Computed values

As measured, GaCuTe2 (I-42d) has an electronic permittivity of 8 (chalcopyrite, from refractive index squared). We ran HSE06 with independent particles on chalcopyrite GaCuTe2 (wavelength: 589) and found that its electronic permittivity by independent particles on HSE06's bands is 9.05.